According to RPBE//rev-vdW-DF2, the surface reaction N₂H₄(ads) + O(ads) → NH₂NH(ads) + OH(ads) on Ru(0001) (remark: not checked against measurements) has an energy of reaction with all species adsorbed separately of 0.06 eV.
At the optB88-vdW//rev-vdW-DF2 level, the elementary step Al(CH₃)ClF* → AlClF* + CH₃* on Al-terminated γ-phase TiAl(110) (remark: this method puts whole depositions too far uphill) shows an energy of reaction with all species adsorbed separately of 0.41 eV.